Calculated properties

We ran transition-state theory on rev-vdW-DF2//r2SCAN+rVV10 (no better than guessing on published processes) on the initial uptake of HfCl4 after the inhibitor trimethoxy(phenyl)silane (100 Pa; a layer with a one-molecule gap in each cell wherever it stays) on clean Cu(111) compared with amorphous HfO₂ with an OH density of 6.7 nm⁻² (precursor supplied at 10 Pa) (remark: this method missed its lab check on sticking probabilities; first steps on ideal surfaces, not a film's selectivity; one patch of a glass that a learned potential made; the limits are for a further step that takes 1 s or no time; this approach missed its lab check on selectivity; uptake on HfO2 is rough) and found that its lower limit of log10 of the uptake rate on Cu(111) over that on HfO2 (150 °C) is -8.8, its lower limit of log10 of the uptake rate on Cu(111) over that on HfO2 (250 °C) is -10.2, its lower limit of log10 of the uptake rate on Cu(111) over that on HfO2 (350 °C) is -11.1, its upper limit of log10 of the uptake rate on Cu(111) over that on HfO2 (150 °C) is 0.0, its upper limit of log10 of the uptake rate on Cu(111) over that on HfO2 (250 °C) is 0.0 and its upper limit of log10 of the uptake rate on Cu(111) over that on HfO2 (350 °C) is 1.0.